Calculations on Pb2SSe (P4/mmm) with optB88-vdW yield an E − E(Amm2) of -39.72 meV atom⁻¹.
Calculations on Au₃Al₂GaS₆ (#8) with DFT-PBEsol yield a theoretical density of 5.818 g/cm^3, a nearest-neighbor distance averaged over all atoms of 2.303 Å, a lattice parameter a of 6.927 Å, a lattice parameter b of 12.04 Å, a length of lattice vector c of 6.632 Å and an interaxial angle β in the conventional cell of 110.7 degrees.
With DFT-PBEsol, we obtain for PtPd₃Ni₂Si₃ (#38) (+1% uniaxial deformation along [100]) a lattice parameter a of 3.556 Å, a lattice parameter b of 10.52 Å, a length of lattice vector c of 6.255 Å, a theoretical density of 10.16 g/cm^3, a nearest-neighbor distance averaged over all atoms of 2.355 Å and a min. Ni–1NN distance of 2.295 Å.
Calculations on ScMnCo (#74) with DFT-r2SCAN (remark: not the ground state; doubtful: it includes the strain energy of another functional's geometry) yield an E_f of -0.12 eV/atom.